Crystal, Case, Method, Remark, Result
Th at the coincidence interface of Ir(111) with Si-terminated 3C-SiC(111), "one solute atom per 0.77 nm², matched at 4:3 surface cells, rotated by 30°, SiC strained by 1.9% and 1.9%", DFT (r2SCAN), "not checked against measurements; an idealized interface, with no sites tried inside the SiC; the conductor would break within itself first; includes a transfer of charge that parted faces wouldn't have", "E_seg,FS (solute, bulk Ir substitutional site to SiC fracture surface, negative if bound) -1.31 eV"
Cl at the Ir(111)/Ti(0001) coincidence interface, "interfacial solute density of one atom per 1.02 nm², 16:13 surface cells in coincidence at 13.9°, titanium layer strained by 2.7% and 2.7%", DFT (r2SCAN), "not checked against measurements; an idealized interface, with no sites tried inside the Ti; the interface's composition is only metastable; a lower structure may exist; a lower, rearranged form isn't counted; the conductor would break within itself first", "free-surface segregation energy in iridium, solute on the Ir fracture surface, referenced to a bulk substitutional site (negative if bound) -6.27 eV"
Mn at the fcc Ir Σ9 (114)[1-10] symmetric tilt GB, area per solute atom of 1.25 nm², DFT (r2SCAN), not checked against measurements; the parted cell's thin grains changed as it relaxed, "ΔE_seg,FS from substitutional bulk Ir, solute in as-cleaved position, negative if bound -0.21 eV"
S at the coherent Ir(111)/Ru(0001) interface, "interfacial solute density of one atom per 0.77 nm², 1:1 surface cells in coincidence at 0°, ruthenium layer strained by 0.5% and 0.5%", DFT (r2SCAN), "not checked against measurements; an idealized interface, with no sites tried inside the Ru; the conductor would break within itself first", "segregation energy E_seg^surf for the Ru free surface exposed by fracture, measured from a substitutional bulk Ir site (< 0 if bound) -5.37 eV"
Mn at the Ir(111)/TiN(111) coincidence interface with Ti-terminated TiN, "1.02 nm² of interface per solute atom, surface cell ratio 16:13, relative rotation 13.9°, residual TiN strain 0.8% / 0.8%", DFT (r2SCAN), "not checked against measurements; an idealized interface, with no sites tried inside the TiN; the conductor would break within itself first", "free-surface segregation energy in iridium, solute on the Ir fracture surface, referenced to a bulk substitutional site (negative if bound) -0.30 eV"
F at the Ir(111)/TaN(0001) coincidence interface with Ta-terminated WC-type TaN, "1.02 nm² of interface per solute atom, surface cell ratio 16:13, relative rotation 13.9°, residual TaN strain 2.7% / 2.7%", DFT (r2SCAN), "not checked against measurements; an idealized interface, with no sites tried inside the TaN; the host has moments that may be an artifact; the conductor would break within itself first", "free-surface segregation energy in iridium, solute on the Ir fracture surface, referenced to a bulk substitutional site (negative if bound) -4.35 eV"
Cl at the coincidence interface of Ir(111) with O-terminated α-quartz SiO2(0001), "one solute atom per 0.83 nm², matched at 13:4 surface cells, rotated by 13.9°, SiO2 strained by -0.4% and -0.4%", DFT (r2SCAN), "not checked against measurements; an idealized interface, with no sites tried inside the SiO2; the partner has distorted; the fracture surfaces are metastable; the bare oxygen-rich face may have a lower form", "free-surface segregation energy in iridium, solute on the Ir fracture surface, referenced to a bulk substitutional site (negative if bound) -6.34 eV"
interfacial Th in the Ir(111)/Si3N4(0001) coincidence interface (beta polymorph of Si3N4), "1.60 nm² of interface per solute atom, surface cell ratio 25:3, relative rotation 30°, residual Si3N4 strain 3.2% / 3.2%", DFT (r2SCAN), "not checked against measurements; an idealized interface, with no sites tried inside the Si3N4", "free-surface segregation energy in iridium, solute on the Ir fracture surface, referenced to a bulk substitutional site (negative if bound) -4.60 eV"
S at the Ir(111)/α-Al2O3(0001) coincidence interface with Al-terminated α-Al2O3, "0.77 nm² of interface per solute atom, surface cell ratio 3:1, relative rotation 30°, residual Al2O3 strain -1.1% / -1.1%", DFT (r2SCAN), "not checked against measurements; an idealized interface, with no sites tried inside the Al2O3; the cell's two interfaces act on each other across the thin layer", "free-surface segregation energy in iridium, solute on the Ir fracture surface, referenced to a bulk substitutional site (negative if bound) -5.02 eV"